Simulation summary

r2SCAN predicts that Na4Be(NH2)6 (space group Fdd2, #43) has an E_hull of 0.0 meV/atom, a cohesive energy Ec of 3.31 eV/atom and a ρ of 1.56 g/cm^3.
r²SCAN+rVV10 predicts that CuAl2Br8 (space group C2/m, #12) has an E_hull of 13 meV/atom, a cohesive energy Ec of 3.14 eV/atom and a ρ of 3.77 g/cm^3.